SiN:H (Si-rich, amorphous, H content 13 at.%, model Si52N56H16), reaction Si-Si + H2 → Si-H + H-Si of one molecule with one Si-Si bond, at one 2.43 Å bond picked as typical, with the attacked Si bonded to 1 H, 2 N and 1 Si, and the leaving Si to 3 N and 1 Si at angles of 91°, 98° and 145° to the bond, at the transition state by r2SCAN+rVV10 (remark: the glass is a bond-switching model; other bonds change too) → imaginary normal-mode frequency with the remainder of the glass matrix immobilized 1227 cm⁻¹, distance of the leaving Si from the Si under attack 2.78 angstrom, Si–H distance (attacked atom to the molecule's attacking atom) 1.70 angstrom, distance d(H–H) between the molecule's attacking atom and the atom being transferred 1.19 angstrom, Si···H distance (leaving atom to transferred atom) 1.84 angstrom